- cubic cobalt silicide (CoSi2) [No. 225], decohesion at a (111) layer of titanium atoms substituting for cobalt, fluorite prototype, 2.05 Ti/nm² or 1 per 4 primitive cells in the plane, uncharged cell, cleavage between planes with d = 1.53 Å, Si outermost on both fracture surfaces: r²SCAN+rVV10 on r²SCAN geometries (remark: not checked against measurements) change in relaxed work of separation per Ti atom (bulk-to-surface segregation energy, negative if embrittling) -1.23 eV, relative change in relaxed cleavage energy compared with the pristine crystal -10.5 %, ideal work of separation to form two relaxed surfaces 3.44 J m⁻²